Q: What does HSE06 give for the CaRuCuSi2(100) surface in I-4m2, tetragonal (6.0 Å film) (remark: doubtful: it includes the strain energy of another functional's geometry)?
A: The γ_surf is 1.45 J m-2.

Q: What does HSEsol give for the V8W(101) surface in I4/mmm, tetragonal (8.5 Å film) (remark: doubtful: it includes the strain energy of another functional's geometry)?
A: The γ_surf is 2.99 J m-2.

Task: estimate the HISS result for the SrTe3(100) surface in P-421m, tetragonal (15.5 Å film) (remark: doubtful: it includes the strain energy of another functional's geometry).
Answer: γ_surf 0.11 J m-2

Q: What does r2SCAN+D3(BJ) give for the (11-20) surface of KYO2 in P63/mmc (3.4 Å film)?
A: The γ_surf is 1.10 J m-2.

Q: What does EAM (force field) give for the TiTaWAl(110) surface in F-43m, cubic (4.5 Å film)?
A: The γ_surf is 1.55 J m-2.

Q: What does AM05 give for the rhombohedral perovskite LaNiO3(11-20) surface (8.1 Å film) (remark: doubtful: it includes the strain energy of another functional's geometry)?
A: The γ_surf is 1.31 J m-2.

Task: estimate the WC result for the (110) surface of YNpSb2 in P4/mmm (6.1 Å film) (remark: doubtful: it includes the strain energy of another functional's geometry).
Answer: γ_surf 0.67 J m-2

Q: What does HSE06 give for the Pb2SnSeTe2(11-20) surface in P3m1, trigonal (4.4 Å film)?
A: The γ_surf is 0.16 J m-2.

Task: estimate the PET-OMAD-S (machine-learned potential) result for the Sr2Ag2Ga(010) surface in C2/c, monoclinic (12.1 Å film).
Answer: γ_surf 0.60 J m-2

Q: What does LDA give for the (001) surface of AgGaOS in P21/c (14.6 Å film) (remark: doubtful: it includes the strain energy of another functional's geometry)?
A: The γ_surf is 0.62 J m-2.

Q: What does vdW-DF2 give for the AuAg6Zn2(001) surface in C2/m, monoclinic (9.5 Å film) (remark: doubtful: it includes the strain energy of another functional's geometry)?
A: The γ_surf is 0.52 J m-2.

Task: estimate the HISS result for the Ga2NP(110) surface in Pmc21, orthorhombic (12.1 Å film) (remark: doubtful: it includes the strain energy of another functional's geometry).
Answer: γ_surf 0.76 J m-2

Q: What does MACE-MPA-0 (machine-learned potential) give for the NbPt2(110) surface in I4/mmm, tetragonal (11.9 Å film)?
A: The γ_surf is 1.72 J m-2.

Q: What does SevenNet-0+D3(BJ) (machine-learned potential) give for the CsVI3(10-10) surface in P63/mmc, hexagonal (13.8 Å film) (remark: not the ground state)?
A: The γ_surf is 0.15 J m-2.

Q: What does r²SCAN give for the Ti3C2N(010) surface in Immm, orthorhombic (4.3 Å film)?
A: The γ_surf is 1.81 J m-2.

Q: What does r²SCAN give for the FePd5Cu6(001) surface in Immm, orthorhombic (17.2 Å film) (remark: doubtful: it includes the strain energy of another functional's geometry)?
A: The γ_surf is 1.56 J m-2.

Task: estimate the SevenNet-l3i5 (machine-learned potential) result for the Sn2OFBr(110) surface in Cmme, orthorhombic (7.7 Å film).
Answer: γ_surf 0.15 J m-2

Q: What does r2SCAN+SOC give for the CaLaPdAu(110) surface in F-43m, cubic (7.6 Å film)?
A: The γ_surf is 0.82 J m-2.

Q: What does HSE06 give for the Pb3TeO4I2(010) surface in Amm2, orthorhombic (11.4 Å film)?
A: The γ_surf is 0.34 J m-2.

Task: estimate the SevenNet-l3i5 (machine-learned potential) result for the Rh2ZnGe(110) surface in P4/mmm, tetragonal (4.2 Å film).
Answer: γ_surf 0.96 J m-2

Task: estimate the PET-MAD-S 1.6 (machine-learned potential) result for the ZrCuAl(11-20) surface in P-6m2, hexagonal (6.3 Å film).
Answer: γ_surf 1.91 J m-2

Task: estimate the HSEsol result for the CaScPt2Al(100) surface in I-4m2, tetragonal (8.3 Å film) (remark: doubtful: it includes the strain energy of another functional's geometry).
Answer: γ_surf 1.25 J m-2

Task: estimate the MACE-MPA-0 (machine-learned potential) result for the Na2PtSe2(100) surface in Cmc21, orthorhombic (3.7 Å film).
Answer: γ_surf 0.62 J m-2

Q: What does HSEsol give for the (010) surface of Sc2Te3 in C2/m (12.2 Å film) (remark: doubtful: it includes the strain energy of another functional's geometry)?
A: The γ_surf is 0.39 J m-2.

Q: What does PBEsol give for the ZrCu2Ga(110) surface in Fm-3m, cubic (8.7 Å film)?
A: The γ_surf is 1.79 J m-2.

Q: What does r²SCAN give for the CrPdAs(001) surface in Pnma, orthorhombic (3.8 Å film) (remark: doubtful: it includes the strain energy of another functional's geometry)?
A: The γ_surf is 1.15 J m-2.

Q: What does HISS give for the La6In2N(111) surface in Fm-3m, cubic (11.6 Å film) (remark: doubtful: it includes the strain energy of another functional's geometry)?
A: The γ_surf is 0.84 J m-2.

Q: What does PBEsol give for the NH4At(110) surface in P-43m, cubic (9.2 Å film)?
A: The γ_surf is 0.15 J m-2.

Q: What does PBEsol give for the β-UCdO4(010) surface (10.6 Å film)?
A: The γ_surf is 0.32 J m-2.

Task: estimate the MACE-MPA-0 (machine-learned potential) result for the (010) surface of HfTiNi2 in P21/m (9.9 Å film).
Answer: γ_surf 1.90 J m-2

Q: What does vdW-DF2 give for the Ru2NiGeSi2(110) surface in P4/mmm, tetragonal (4.2 Å film) (remark: doubtful: it includes the strain energy of another functional's geometry)?
A: The γ_surf is 0.59 J m-2.

Q: What does r²SCAN give for the Ga2Al3As2Sb3(11-20) surface in R3m, rhombohedral (6.3 Å film)?
A: The γ_surf is 0.65 J m-2.